Calculations on NpKF₆ (space group P-31c) with r2SCAN yield a calculated band gap with spin-orbit coupling of 1.09 eV.
Calculations on CsPbHoCl6 (space group P312) with HSE06 (remark: 4f levels left out) yield a calculated band gap with spin-orbit coupling of 4.62 eV and a calculated least direct gap with spin-orbit coupling of 4.63 eV.
With GW (G0W0@HSE06), we obtain for Ga₂Ru (space group Fddd) a calculated band gap with spin-orbit coupling of 0.55 eV. When it is measured, the optical gap is 0.85 eV (300 K, direct).
Calculations on Tl3ErBi2Se6 (space group C2/m) with r2SCAN+rVV10 (remark: 4f levels left out) yield a calculated band gap with spin-orbit coupling of 0.53 eV and a calculated least direct gap with spin-orbit coupling of 0.94 eV.
Calculations on Na4Er3BiS8 (space group R-3m) with HSE06 (remark: 4f levels left out) yield a calculated band gap with spin-orbit coupling of 2.93 eV.
Calculations on TbPbCsCl₆ (space group P312) with HSE06 (remark: 4f levels left out) yield a calculated band gap with spin-orbit coupling of 4.61 eV and a calculated least direct gap with spin-orbit coupling of 4.63 eV.
Calculations on NpCdRbTe₃ (space group P2₁/m) with r2SCAN+rVV10 yield a calculated band gap with spin-orbit coupling of 0.71 eV.
With r2SCAN, we obtain for Ir₃AcRa₄O₁₂ (space group C2/m) a calculated band gap with spin-orbit coupling of 0.22 eV.